DFT results

DFT-r2SCAN run on Au4 Ba2 Ge1 Si3 (P-4m2) finished: optical absorption per unit volume of a small spherical particle in water between 400 and 700 nm = 22 μm²/μm³, optical absorption per unit volume of a small spherical particle in water between 700 and 1350 nm = 6.7 μm²/μm³
DFT-r2SCAN run on Ag1 Al4 Ga1 (P2/c) finished: optical absorption per unit volume of a small spherical particle in water between 400 and 700 nm = 3.6 μm²/μm³, optical absorption per unit volume of a small spherical particle in water between 700 and 1350 nm = 1.2 μm²/μm³
DFT-r2SCAN run on SrAu2Si2 (I4/mmm) finished: optical absorption per unit volume of a small spherical particle in water between 400 and 700 nm = 22 μm²/μm³, optical absorption per unit volume of a small spherical particle in water between 700 and 1350 nm = 5.9 μm²/μm³
DFT-r2SCAN run on Au5Zn4In (P4/mmm) finished: optical absorption per unit volume of a small spherical particle in water between 400 and 700 nm = 9.7 μm²/μm³, optical absorption per unit volume of a small spherical particle in water between 700 and 1350 nm = 2.4 μm²/μm³
DFT-r2SCAN run on As2 Ba1 Fe2 (I4/mmm) finished: optical absorption per unit volume of a small spherical particle in water between 400 and 700 nm = 16 μm²/μm³, optical absorption per unit volume of a small spherical particle in water between 700 and 1350 nm = 2.7 μm²/μm³
DFT-r2SCAN run on Ca1 Ir1 (P63/mmc) finished: optical absorption per unit volume of a small spherical particle in water between 400 and 700 nm = 8.5 μm²/μm³, optical absorption per unit volume of a small spherical particle in water between 700 and 1350 nm = 5.5 μm²/μm³
DFT-r2SCAN run on Mo2C (Pbcn) finished: optical absorption per unit volume of a small spherical particle in water between 400 and 700 nm = 11 μm²/μm³, optical absorption per unit volume of a small spherical particle in water between 700 and 1350 nm = 4.1 μm²/μm³
DFT-r2SCAN run on Y3Ag2Sn4 (C2/m) finished: optical absorption per unit volume of a small spherical particle in water between 400 and 700 nm = 12 μm²/μm³, optical absorption per unit volume of a small spherical particle in water between 700 and 1350 nm = 5.0 μm²/μm³
DFT-r2SCAN run on Au5 Cu5 In2 (C2/m) finished: optical absorption per unit volume of a small spherical particle in water between 400 and 700 nm = 24 μm²/μm³, optical absorption per unit volume of a small spherical particle in water between 700 and 1350 nm = 1.9 μm²/μm³
DFT-r2SCAN run on B6 Hf1 Sc2 (P6/mmm) finished: optical absorption per unit volume of a small spherical particle in water between 400 and 700 nm = 10 μm²/μm³, optical absorption per unit volume of a small spherical particle in water between 700 and 1350 nm = 16 μm²/μm³
DFT-r2SCAN run on Ag1 Ba2 In3 Pd4 (P-4m2) finished: optical absorption per unit volume of a small spherical particle in water between 400 and 700 nm = 30 μm²/μm³, optical absorption per unit volume of a small spherical particle in water between 700 and 1350 nm = 5.8 μm²/μm³
DFT-r2SCAN run on BaAu2Zn5 (Immm) finished: optical absorption per unit volume of a small spherical particle in water between 400 and 700 nm = 15 μm²/μm³, optical absorption per unit volume of a small spherical particle in water between 700 and 1350 nm = 3.7 μm²/μm³